HfS5SeSn2, two-dimensional structure by PBEsol => electron affinity (EA) 5.57 eV
cubic CoSe2(001), thickness t = 8.8 Å by r2SCAN => magnetic moment per atom 0.33 μ_B/atom
Au3Bi3In2Sn (space group P3m1) by PBE+D3(BJ) => heat of formation -0.09 eV/atom
TiP-type AsZr(11-20), thickness t = 7.6 Å by PBEsol => workfunction 4.10 eV